Computed values

DFT (r2SCAN) predicts that a Ga atom (bonded to 4 O; 3.76 Å from the defect) at interstitial H (charge -1; as H on metal; nearest metals Zn at 1.7 Å, Zn at 1.9 Å, Ga at 2.4 Å, Ga at 3.2 Å and Zn at 3.3 Å) in amorphous Ga-Zn-O with Ga:Zn = 1:1 (remark: not checked against measurements; a learned potential made the glass; usually not the lowest form at this charge; without the cell's charged background, about 0.2 eV higher per unit of positive charge; with the core hole its sign may differ) has an initial-state Ga 1s binding energy relative to the average for gallium in the defect-free film of 0.30 eV and a defect-induced initial-state shift in the Ga 1s binding energy of the same atom of -0.01 eV. DFT (r2SCAN) predicts that a Ga atom (bonded to 5 O; to 4 O without the defect; 3.07 Å from the defect) at an O vacancy holding one H (charge +1; as H on metal; the missing O was bonded to 2 Ga and 1 Zn; nearest metals Ga at 1.8 Å, Zn at 2.0 Å, Ga at 2.5 Å, Zn at 3.1 Å and Ga at 3.3 Å) in amorphous Ga-Zn oxide (Ga:Zn = 2:1) (remark: not checked against measurements; a learned potential made the glass; without the cell's charged background, about 0.2 eV higher per unit of positive charge; with the core hole its sign may differ) has an initial-state Ga 1s binding energy relative to the average for gallium in the defect-free film of 0.28 eV and a defect-induced initial-state shift in the Ga 1s binding energy of the same atom of -0.09 eV. DFT (r2SCAN) gives a Ga atom (neighbours O at 1.92, 1.94, 1.99 and 1.99 Å; H at 1.66 Å; nearest metal Zn at 2.71 Å; 1.66 Å from the defect) at an O vacancy holding one H (charge -1; as H on metal; the missing O was bonded to 1 In, 1 Ga and 2 Zn; nearest metals Zn at 1.7 Å, Ga at 2.0 Å, Zn at 2.3 Å, In at 2.5 Å and Zn at 3.2 Å) in InGaZnO4 in a low-density amorphous state at 4.75 g/cm³ (remark: not checked against measurements; a learned potential made the glass; it may ionize in a larger cell; metals trap two of the electrons, and in HSE06 such forms are almost never as stable as charge +1; without the cell's charged background, about 0.2 eV higher per unit of positive charge; with the core hole its sign may differ) an initial-state Ga 1s binding energy relative to the average for gallium in the defect-free film of 0.12 eV and a defect-induced initial-state shift in the Ga 1s binding energy of the same atom of -0.21 eV. DFT (r2SCAN) gives a Ga atom (bonded to 4 O; 3.19 Å from the defect) at interstitial H (charge -1; as H on metal; nearest metals In at 1.9 Å, Zn at 2.0 Å, In at 2.0 Å, Ga at 3.2 Å and In at 3.5 Å) in amorphous In-Ga-Zn oxide (In:Ga:Zn = 4:1:1) (remark: not checked against measurements; a learned potential made the glass; usually not the lowest form at this charge; without the cell's charged background, about 0.2 eV higher per unit of positive charge; with the core hole its sign may differ) an initial-state Ga 1s binding energy relative to the average for gallium in the defect-free film of -0.11 eV and a defect-induced initial-state shift in the Ga 1s binding energy of the same atom of 0.00 eV. DFT (r2SCAN) predicts that a Ga atom (bonded to 4 O; 3.10 Å from the defect) at interstitial H (charge -1; as H on metal; nearest metals In at 1.8 Å, In at 2.1 Å, Zn at 2.6 Å, Ga at 3.1 Å and In at 3.2 Å) in amorphous In-Ga-Zn oxide (In:Ga:Zn = 3:1:2) (remark: not checked against measurements; a learned potential made the glass; usually not the lowest form at this charge; without the cell's charged background, about 0.2 eV higher per unit of positive charge; with the core hole its sign may differ) has an initial-state Ga 1s binding energy relative to the average for gallium in the defect-free film of -0.13 eV and a defect-induced initial-state shift in the Ga 1s binding energy of the same atom of -0.15 eV. DFT (r2SCAN) gives a Ga atom (neighbours O at 1.87, 1.90, 1.91, 1.93 and 2.29 Å; nearest metal Ga at 3.10 Å; 3.94 Å from the defect) at an O vacancy (charge +2; the missing O was bonded to 1 In and 2 Ga; nearest metals In at 2.1 Å, Ga at 2.2 Å, Ga at 2.3 Å, Ga at 2.7 Å and Ga at 3.2 Å) in amorphous In-Ga-O with In:Ga = 1:1 (remark: not checked against measurements; a learned potential made the glass; includes a lasting rearrangement of the glass; without the cell's charged background, about 0.2 eV higher per unit of positive charge; with the core hole its sign may differ) an initial-state Ga 1s binding energy relative to the average for gallium in the defect-free film of 0.00 eV and a defect-induced initial-state shift in the Ga 1s binding energy of the same atom of -0.39 eV. DFT (r2SCAN) gives a Ga atom (bonded to 4 O; 2.57 Å from the defect) at an O vacancy (charge +2; the missing O was bonded to 2 In and 2 Ga; nearest metals In at 2.2 Å, In at 2.5 Å, Ga at 2.5 Å, Ga at 2.6 Å and In at 3.0 Å) in amorphous In-Ga-Zn oxide (In:Ga:Zn = 2:1:1) (remark: not checked against measurements; a learned potential made the glass; includes a lasting rearrangement of the glass; without the cell's charged background, about 0.2 eV higher per unit of positive charge; with the core hole its sign may differ) an initial-state Ga 1s binding energy relative to the average for gallium in the defect-free film of 0.38 eV and a defect-induced initial-state shift in the Ga 1s binding energy of the same atom of 0.48 eV. DFT (r2SCAN) predicts that a Ga atom (bonded to 4 O; 3.66 Å from the defect) at interstitial H (charge -1; as a hydroxyl; nearest metals In at 2.7 Å, In at 2.7 Å, In at 2.7 Å, Ga at 2.8 Å and In at 3.2 Å) in amorphous In-Ga-O with In:Ga = 3:1 (remark: not checked against measurements; a learned potential made the glass; metals trap two of the electrons, and in HSE06 such forms are almost never as stable as charge +1; includes a lasting rearrangement of the glass; without the cell's charged background, about 0.2 eV higher per unit of positive charge; with the core hole its sign may differ) has an initial-state Ga 1s binding energy relative to the average for gallium in the defect-free film of 0.21 eV and a defect-induced initial-state shift in the Ga 1s binding energy of the same atom of 0.16 eV. DFT (r2SCAN) gives a Ga atom (bonded to 4 O; 3.50 Å from the defect) at interstitial H (charge -1; as a hydroxyl; nearest metals Zn at 2.4 Å, Zn at 2.5 Å, In at 2.8 Å, In at 2.9 Å and In at 2.9 Å) in In-Ga-Zn oxide (amorphous, 2:2:1 metal atomic ratio) (remark: not checked against measurements; a learned potential made the glass; metals trap two of the electrons, and in HSE06 such forms are almost never as stable as charge +1; includes a lasting rearrangement of the glass; without the cell's charged background, about 0.2 eV higher per unit of positive charge; with the core hole its sign may differ) an initial-state Ga 1s binding energy relative to the average for gallium in the defect-free film of -0.12 eV and a defect-induced initial-state shift in the Ga 1s binding energy of the same atom of 0.07 eV. DFT (r2SCAN) predicts that a Ga atom (bonded to 4 O; 3.79 Å from the defect) at an O vacancy (charge +2; the missing O was bonded to 3 Ga; nearest metals Ga at 2.2 Å, Ga at 2.3 Å, Ga at 2.7 Å, Ga at 3.3 Å and Ga at 3.8 Å) in amorphous Ga2O3 (remark: not checked against measurements; a learned potential made the glass; without the cell's charged background, about 0.2 eV higher per unit of positive charge; with the core hole its sign may differ) has an initial-state Ga 1s binding energy relative to the average for gallium in the defect-free film of -0.10 eV and a defect-induced initial-state shift in the Ga 1s binding energy of the same atom of 0.58 eV. DFT (r2SCAN) gives a Ga atom (bonded to 5 O; 3.95 Å from the defect) at an O vacancy (charge +2; the missing O was bonded to 2 In, 1 Ga and 1 Zn; nearest metals Zn at 1.8 Å, Ga at 2.5 Å, In at 2.6 Å, In at 2.7 Å and Zn at 3.5 Å) in amorphous In-Ga-Zn oxide (In:Ga:Zn = 4:2:3) (remark: not checked against measurements; a learned potential made the glass; the structure isn't a minimum in HSE06; without the cell's charged background, about 0.2 eV higher per unit of positive charge; with the core hole its sign may differ) an initial-state Ga 1s binding energy relative to the average for gallium in the defect-free film of -0.02 eV and a defect-induced initial-state shift in the Ga 1s binding energy of the same atom of -0.15 eV. DFT (r2SCAN) predicts that a Ga atom (bonded to 4 O; 3.65 Å from the defect) at an O vacancy holding two H (charge +2; as one H on metal and a hydroxyl; the missing O was bonded to 2 In, 1 Ga and 1 Zn; nearest metals Ga at 1.9 Å, Zn at 2.4 Å, In at 2.7 Å, In at 3.0 Å and In at 3.7 Å) in In-Ga-Zn oxide (amorphous, 3:2:1 metal atomic ratio) (remark: not checked against measurements; a learned potential made the glass; without the cell's charged background, about 0.2 eV higher per unit of positive charge; with the core hole its sign may differ) has an initial-state Ga 1s binding energy relative to the average for gallium in the defect-free film of -0.03 eV and a defect-induced initial-state shift in the Ga 1s binding energy of the same atom of 0.08 eV. DFT (r2SCAN) gives a Ga atom (bonded to 4 O; 3.85 Å from the defect) at an O vacancy holding two H (charge 0; as two H on metals; the missing O was bonded to 1 Ga and 3 Zn; nearest metals Zn at 1.6 Å, Ga at 1.9 Å, Zn at 1.9 Å, Zn at 3.0 Å and Zn at 3.2 Å) in amorphous Ga-Zn oxide (Ga:Zn = 1:2) (remark: not checked against measurements; a learned potential made the glass; with the core hole its sign may differ) an initial-state Ga 1s binding energy relative to the average for gallium in the defect-free film of -0.20 eV and a defect-induced initial-state shift in the Ga 1s binding energy of the same atom of -0.09 eV. DFT (r2SCAN) predicts that a Ga atom (bonded to 4 O; 3.67 Å from the defect) at interstitial H (charge -1; as a hydroxyl; nearest metals Zn at 2.5 Å, Zn at 2.5 Å, Zn at 2.6 Å, Ga at 2.7 Å and In at 2.8 Å) in In-Ga-Zn oxide (amorphous, 1:1:2 metal atomic ratio) (remark: not checked against measurements; a learned potential made the glass; metals trap two of the electrons, and in HSE06 such forms are almost never as stable as charge +1; includes a lasting rearrangement of the glass; without the cell's charged background, about 0.2 eV higher per unit of positive charge; with the core hole its sign may differ) has an initial-state Ga 1s binding energy relative to the average for gallium in the defect-free film of -0.07 eV and a defect-induced initial-state shift in the Ga 1s binding energy of the same atom of -0.02 eV. DFT (r2SCAN) gives a Ga atom (bonded to 4 O; 3.11 Å from the defect) at an O vacancy holding one H (charge +1; as H on metal; the missing O was bonded to 4 In; nearest metals In at 2.0 Å, In at 2.3 Å, In at 2.6 Å, In at 2.7 Å and Ga at 3.4 Å) in amorphous In-Ga-Zn oxide (In:Ga:Zn = 10:1:1) (remark: not checked against measurements; a learned potential made the glass; without the cell's charged background, about 0.2 eV higher per unit of positive charge; with the core hole its sign may differ) an initial-state Ga 1s binding energy relative to the average for gallium in the defect-free film of 0.10 eV and a defect-induced initial-state shift in the Ga 1s binding energy of the same atom of 0.04 eV. DFT (r2SCAN) gives a Ga atom (bonded to 4 O; to 5 O without the defect; 3.72 Å from the defect) at an O vacancy (charge 0; the missing O was bonded to 2 In and 2 Ga; nearest metals Ga at 1.8 Å, In at 1.8 Å, Ga at 2.2 Å, In at 2.8 Å and Ga at 3.5 Å) in amorphous In-Ga-O with In:Ga = 1:2 (remark: not checked against measurements; a learned potential made the glass; includes a lasting rearrangement of the glass; with the core hole its sign may differ) an initial-state Ga 1s binding energy relative to the average for gallium in the defect-free film of 0.00 eV and a defect-induced initial-state shift in the Ga 1s binding energy of the same atom of 0.46 eV. DFT (r2SCAN) gives a Ga atom (bonded to 4 O; to 5 O without the defect; 3.90 Å from the defect) at interstitial H (charge +1; as a hydroxyl; nearest metals In at 2.4 Å, Ga at 2.5 Å, In at 2.6 Å, Ga at 3.0 Å and Ga at 3.4 Å) in amorphous In-Ga oxide (In:Ga = 1:5) (remark: not checked against measurements; a learned potential made the glass; without the cell's charged background, about 0.2 eV higher per unit of positive charge; with the core hole its sign may differ) an initial-state Ga 1s binding energy relative to the average for gallium in the defect-free film of -0.13 eV and a defect-induced initial-state shift in the Ga 1s binding energy of the same atom of 0.29 eV. DFT (r2SCAN) predicts that a Ga atom (neighbours O at 1.81, 1.84, 1.86 and 1.86 Å; nearest metal Zn at 2.89 Å) in amorphous In-Ga-Zn oxide (In:Ga:Zn = 1:3:6) (defect-free, quenched sample 1) (remark: not checked against measurements; a learned potential made the glass) has an initial-state Ga 1s binding energy relative to the average for gallium in the defect-free film of -0.37 eV. DFT (r2SCAN) predicts that a Ga atom (bonded to 4 O; to 5 O without the defect; 2.30 Å from the defect) at an O vacancy (charge 0; the missing O was bonded to 1 In and 3 Ga; nearest metals In at 1.8 Å, Ga at 2.0 Å, Ga at 2.3 Å, Ga at 2.3 Å and Zn at 3.5 Å) in In-Ga-Zn oxide (amorphous, 2:3:1 metal atomic ratio) (remark: not checked against measurements; a learned potential made the glass; with the core hole its sign may differ) has an initial-state Ga 1s binding energy relative to the average for gallium in the defect-free film of 0.28 eV and a defect-induced initial-state shift in the Ga 1s binding energy of the same atom of 0.24 eV. DFT (r2SCAN) predicts that a Ga atom (bonded to 4 O; 3.40 Å from the defect) at an O vacancy (charge 0; the missing O was bonded to 3 In and 1 Ga; nearest metals In at 2.1 Å, In at 2.1 Å, Ga at 2.2 Å, In at 2.4 Å and In at 2.6 Å) in In-Ga-Zn oxide (amorphous, 3:1:1 metal atomic ratio) (remark: not checked against measurements; a learned potential made the glass; it may ionize in a larger cell; with the core hole its sign may differ) has an initial-state Ga 1s binding energy relative to the average for gallium in the defect-free film of 0.57 eV and a defect-induced initial-state shift in the Ga 1s binding energy of the same atom of 0.05 eV. DFT (r2SCAN) predicts that a Ga atom (with a share of the trapped electrons; neighbours O at 1.90, 1.95 and 2.02 Å; nearest metal Ga at 2.48 Å; 2.84 Å from the defect) at interstitial H (charge -1; as a hydroxyl; nearest metals Ga at 2.5 Å, Ga at 2.6 Å, Ga at 2.6 Å, Ga at 2.7 Å and Ga at 2.8 Å) in amorphous Ga-Zn-O with Ga:Zn = 5:1 (remark: not checked against measurements; a learned potential made the glass; metals trap two of the electrons, and in HSE06 such forms are almost never as stable as charge +1; without the cell's charged background, about 0.2 eV higher per unit of positive charge; with the core hole its sign may differ) has an initial-state Ga 1s binding energy relative to the average for gallium in the defect-free film of -0.14 eV and a defect-induced initial-state shift in the Ga 1s binding energy of the same atom of -0.41 eV. DFT (r2SCAN) predicts that a Ga atom (bonded to 4 O; 3.94 Å from the defect) at an O vacancy holding one H (charge -1; as H on metal; the missing O was bonded to 1 In and 3 Ga; nearest metals Ga at 1.8 Å, Ga at 2.2 Å, In at 2.2 Å, Ga at 2.4 Å and Ga at 3.0 Å) in In-Ga-Zn oxide (amorphous, 1:3:2 metal atomic ratio) (remark: not checked against measurements; a learned potential made the glass; metals trap two of the electrons, and in HSE06 such forms are almost never as stable as charge +1; includes a lasting rearrangement of the glass; without the cell's charged background, about 0.2 eV higher per unit of positive charge; with the core hole its sign may differ) has an initial-state Ga 1s binding energy relative to the average for gallium in the defect-free film of 0.19 eV and a defect-induced initial-state shift in the Ga 1s binding energy of the same atom of -0.05 eV. DFT (r2SCAN) gives a Ga atom (bonded to 5 O; 3.27 Å from the defect) at an O vacancy (charge +2; the missing O was bonded to 2 Ga and 1 Zn; nearest metals Zn at 2.1 Å, Ga at 2.7 Å, Ga at 2.9 Å, Ga at 3.3 Å and Ga at 3.3 Å) in amorphous In-Ga-Zn oxide (In:Ga:Zn = 1:2:1) (remark: not checked against measurements; a learned potential made the glass; includes a lasting rearrangement of the glass; without the cell's charged background, about 0.2 eV higher per unit of positive charge; with the core hole its sign may differ) an initial-state Ga 1s binding energy relative to the average for gallium in the defect-free film of -0.16 eV and a defect-induced initial-state shift in the Ga 1s binding energy of the same atom of -0.34 eV. DFT (r2SCAN) predicts that a Ga atom (bonded to 4 O; 3.09 Å from the defect) at interstitial H (charge -1; as H on metal; nearest metals Zn at 1.7 Å, In at 2.0 Å, In at 2.6 Å, Zn at 3.0 Å and Ga at 3.1 Å) in amorphous In-Ga-Zn oxide (In:Ga:Zn = 5:1:6) (remark: not checked against measurements; a learned potential made the glass; usually not the lowest form at this charge; without the cell's charged background, about 0.2 eV higher per unit of positive charge; with the core hole its sign may differ) has an initial-state Ga 1s binding energy relative to the average for gallium in the defect-free film of 0.61 eV and a defect-induced initial-state shift in the Ga 1s binding energy of the same atom of 0.19 eV. DFT (r2SCAN) predicts that a Ga atom (bonded to 4 O and 1 H; to 5 O without the defect; 1.97 Å from the defect) at an O vacancy holding one H (charge +1; as H on metal; the missing O was bonded to 3 Ga; nearest metals Ga at 1.8 Å, Ga at 2.0 Å, Ga at 2.2 Å, Ga at 3.1 Å and Zn at 3.1 Å) in In-Ga-Zn oxide (amorphous, 1:4:1 metal atomic ratio) (remark: not checked against measurements; a learned potential made the glass; without the cell's charged background, about 0.2 eV higher per unit of positive charge; with the core hole its sign may differ) has an initial-state Ga 1s binding energy relative to the average for gallium in the defect-free film of 0.78 eV and a defect-induced initial-state shift in the Ga 1s binding energy of the same atom of 0.54 eV.